DFT results

compound  symmetry  system  functional  result  measured
ilmenite-type magnesium metastannate  -  (0001) slab, 9.4 Å thick layer  PBE+D3(BJ)  electron affinity (EA) 3.05 eV  -
tetragonal Ta<sub>7</sub>ZrC<sub>8</sub>  I4/mmm, no. 139  neutral vacancy on the Ta sublattice (site 3 of 3), 32-atom supercell  PBEsol  average outward relaxation of the first-neighbor shell around the defect 0.048 Å; maximum host-atom displacement 0.080 Å  -
α-sodium disulfide  -  (10-10) slab, 11.1 Å thick layer  PET-MAD-S 1.6 (machine-learned potential)  surface energy 0.52 J m⁻²  -
hexagonal lead telluride  P6<sub>3</sub>/mmc, no. 194  (010) slab, 7.7 Å thick layer  r²SCAN  avg. NN distance r<sub>NN</sub> 3.080 Å; film thickness measured between the outermost atomic centers 6.521 Å; minimum interatomic distance 3.045 Å  -
orthorhombic FeMg<sub>3</sub>B<sub>8</sub>  Cmmm, no. 65  neutral vacancy on the Mg sublattice (site 1 of 2), vs. pure elements, 24 atoms/cell  MACE-MPA-0 (machine-learned potential)  formation energy E<sub>f</sub> 1.65 eV  -
Ta  Im-3m  (110) surface, 18.5 Å film  PBEsol  calculated band gap 0.00 eV  bulk Ta (Im-3m): band gap = 0 eV (a metal, no gap)
orthorhombic Al<sub>3</sub>Rh<sub>2</sub>Ir  Cmmm, no. 65  neutral Rh on the Al site (next to 2 Ir and 6 Rh), 24-atom supercell  LDA  D(E) averaged from about 0.4 eV below to about 0.4 eV above E<sub>F</sub> 0.369 states/eV per atom  -
trigonal GaIn<sub>2</sub>Te<sub>2</sub>Se  P3m1, no. 156  -  SevenNet-l3i5 (machine-learned potential)  formation energy per atom -0.32 eV per atom  -